compound; symmetry; method; energy of mixing from SnGe2SiO8 and SnPb2SiO8 in the P2 structure [meV/atom]
SnPbGeSiO8; P2; PBE; 53.67